DFT results

rhombohedral ZrHf₂CN (No. 160) by PET-MAD-S 1.6 (machine-learned potential) (remark: doubtful: the cell is unstable against strain in DFT) -> C11 243.6 GPa, C12 68.93 GPa, C13 60.13 GPa, C33 281.0 GPa, C44 -144.4 GPa